With vdW-DF2, we obtain for Ti$_3$NbCo$_4$Cu$_2$ in Amm2 (remark: doubtful: it includes the strain energy of another functional's geometry) an energy of mixing from Ti2Co2Cu and Nb2Co2Cu in the P4/mbm structure of 2.334 meV/atom.